pristine iridium (111) substrate, Cl atom (bonded to 3 Ir of the surface) of reacted MoOCl4 (split into Cl3MoO (on Ir) and Cl (on Ir)), adsorbate coverage of 0.98 per nm² / PBEsol ΔSCF on r2SCAN+rVV10 geometries (remark: not checked against measurements; other products may be lower) / ΔBE(Cl 2p3/2) vs. Cl bonded to Mo in MoOCl4(g) (adsorbate-free surface work function Φ added): -1.31 eV
α-cristobalite SiO2(101) with 4.9 single silanols per nm², Cl atom (in ClH2OSi; bonded to Si) of the adsorbed product of the step O-SiHCl2* + H2O → O-SiHCl(OH)* + HCl (earlier: SiHCl3 binds at O-H and loses Cl as HCl), coverage 0.61 per nm² / PBEsol ΔSCF on r2SCAN+rVV10 geometries (remark: not checked against measurements; the product may have lower forms) / Cl 2p3/2 XPS chemical shift referenced to the Cl atom bonded to Si in the free SiHCl3 molecule: -0.84 eV
pristine RuAl(110), Cl atom (bonded to Al and 2 Ru of the surface) of adsorbed atomic Cl, adsorbate coverage of 1.00 per nm² / RPBE ΔSCF on r2SCAN+rVV10 geometries (remark: not checked against measurements) / ΔBE(Cl 2p3/2) vs. Cl bonded to H in HCl(g) (adsorbate-free surface work function Φ added): -3.90 eV
pristine ruthenium (0001) substrate, Cl atom (in Cl3OW; bonded to W, and to 2 Ru of the surface) of reacted WOCl4 (split into Cl3OW (on Ru) and Cl (on Ru)), adsorbate coverage of 0.99 per nm² / RPBE ΔSCF on r2SCAN+rVV10 geometries (remark: not checked against measurements; other products may be lower) / ΔBE(Cl 2p3/2) vs. Cl bonded to W in WOCl4(g) (adsorbate-free surface work function Φ added): -2.28 eV
HfO2(-111) (monoclinic, clean surface), Cl atom (bonded to Ti, and to Hf of the surface; one of 3 alike) of intact adsorbed TiCl4, adsorbate coverage of 0.76 per nm² / PBEsol ΔSCF on r2SCAN+rVV10 geometries (remark: not checked against measurements) / Cl 2p3/2 XPS chemical shift referenced to the Cl atom bonded to Ti in the free TiCl4 molecule: -1.78 eV
pristine molybdenum (110) substrate, Cl atom (in ClTi; bonded to Ti, and to Mo of the surface) of the adsorbed product of the step TiCl2* → TiCl* + Cl* (earlier: TiCl4 dissociates at its bond to Cl, then the fragment gives Cl to the face), adsorbate coverage of 0.89 per nm² / r2SCAN ΔSCF on r2SCAN+rVV10 geometries (remark: not checked against measurements; the product may have lower forms) / ΔBE(Cl 2p3/2) vs. Cl bonded to Ti in TiCl4(g) (adsorbate-free surface work function Φ added): -2.47 eV / Cl 2p3/2 BE shift, initial-state part (adsorbate-free surface WF added, reference: Cl bonded to Ti in gas-phase TiCl4): -0.10 eV / final-state component ΔE_final of the Cl 2p3/2 shift from Cl bonded to Ti in TiCl4 gas, after addition of the work function of the surface without adsorbate: -2.37 eV
unpassivated silicon (100) in the p(2×2) tilted-dimer structure, Cl atom (bonded to Si of the surface; one of 2 alike) of reacted Cl2 (split into 2 × Cl (on Si)), adsorbate coverage of 0.85 per nm² / r2SCAN ΔSCF on r2SCAN+rVV10 geometries (remark: not checked against measurements; other products may be lower) / Cl 2p3/2 core-level shift (CLS) from Cl bonded to Cl in the free Cl2 molecule: -3.95 eV / initial-state component of the Cl 2p3/2 binding-energy shift with respect to Cl bonded to one other Cl in the free Cl2 molecule: -1.39 eV / final-state effect on the chlorine 2p3/2 core-level shift from chlorine bonded to another Cl atom in an isolated Cl2 molecule: -2.56 eV
surface-hydroxylated (0001) α-Al2O3 (areal density of bridging OH = 15.3 nm⁻²), Cl atom (in C3H7Cl2Si; bonded to Si; accepting an H bond from O; one of 2 alike) of the adsorbed product of the step O-H* + Si(nPr)Cl3 → O-Si(nPr)Cl2* + HCl, adsorbate coverage of 0.73 per nm² / PBEsol ΔSCF on r2SCAN+rVV10 geometries (remark: not checked against measurements; the product may have lower forms) / core-level Cl 2p3/2 binding-energy shift (relative to Cl bonded to Si in gaseous Si(nPr)Cl3): -2.21 eV